Simulation summary

Calculations on ScCuSnSe₂Te [Cmcm] with r²SCAN+SOC (remark: doubtful: it includes the strain energy of another functional's geometry) yield an E_f of -0.85 eV/atom.
With optB88-vdW, we obtain for a CaPt₂Ga₂(100) slab [I4/mmm] (6.1 Å film) (remark: doubtful) an electronic DOS in a window of about ±0.2 eV centered on the Fermi energy of 0.375 states/eV per atom.
Calculations on the point defect Si_Ge⁰ (site 3 of 4) in ordered Ge₀.₆₂₅Si₀.₃₇₅ [Amm2] (48-atom cell, Ge-rich) with LDA (remark: doubtful: it includes the strain energy of another functional's geometry) yield a ΔE_f of -0.03 eV.
Calculations on the point defect Al_Mg in MgTiTa [P4/nmm] (5.56% Al) with r²SCAN yield a lattice parameter a of 3.288 Å, a unit cell dimension c of 10.58 Å, a mean dopant–neighbour distance over the 13 closest atoms of 3.102 Å and a relative change in mean atomic volume of -0.809 %.
With HISS, we obtain for a CaIn₂Ga₂(100) slab [I4/mmm] (9.1 Å film) a calculated E_g of 0.00 eV.
Calculations on the point defect P_S in TiPtSTe₃ [P3m1] (1 in 4) with r²SCAN+D3(BJ) yield a lattice parameter a of 3.856 Å, a unit cell dimension c of 11.49 Å, a mean dopant–neighbour distance over the 3 closest atoms of 2.458 Å and a relative change in mean atomic volume of -1.051 %.
With r²SCAN, we obtain for a neutral Cd vacancy (next to 3 S and 1 Se) in Cd3Zn2SSe4 [Cm] (30-atom cell) an avg. 1NN radial relaxation around the defect (+ outward, − inward) of -0.062 Å and a largest atomic shift in the host crystal of 0.159 Å.
With PET-OMAD-S (machine-learned potential), we obtain for BeCu₂Cl₄ [I4̄2m] a Voigt–Reuss–Hill shear modulus of 13.06 GPa, a Young's modulus E in the Hill approximation of 34.69 GPa, a stiffness matrix element C11 of 43.57 GPa, a stiffness matrix element C12 of 22.12 GPa, a stiffness matrix element C13 of 31.86 GPa and a stiffness matrix element C33 of 52.03 GPa.
With MEAM (force field), we obtain for the (101) surface of Fe8N [I4/mmm] (8.3 Å film) a γ_surf of 2.00 J/m².
With GGA-PBEsol, we obtain for the point defect Sb_N⁰ in Ga₄NP₂Sb [P3m1] (32-atom cell) an electronic DOS in a window of about ±0.4 eV centered on the Fermi energy of 0.131 states/eV per atom.
Calculations on Ti₂NiAl [I4/mmm] with MEAM (force field) yield a bulk modulus of 150 GPa.
Calculations on the point defect Y_Sc in ScMnGe [I4/mmm] (1 in 10) with PBEsol+DMFT yield a maximum PM-phase persistent d-shell moment of 3.415 μ_B and a max. d-shell μ_inst of 3.603 μ_B.
Calculations on a TiVMo₂N₄(112̄0) slab [P3m1] (5.6 Å film) with AM05 (remark: doubtful: it includes the strain energy of another functional's geometry) yield a γ_surf of 2.73 J/m².
Calculations on a Ga₄NP₂As(112̄0) slab [P3m1] (9.3 Å film) with HSE (remark: doubtful: the cells may differ in a second way, such as a distortion that only some of them made, so their differences needn't come from the stated change) yield an ionization potential of 5.42 eV.
Calculations on the point defect Sᵢ⁰ in MgS [Pmmn] (72-atom cell) with r²SCAN yield a largest atomic shift in the host crystal of 0.515 Å.
With r²SCAN, we obtain for the point defect V_F⁰ (site 1 of 3) in a sheet of Ge₂SnF₈ (33-atom cell, from the pure elements) a ΔE_f of 4.33 eV.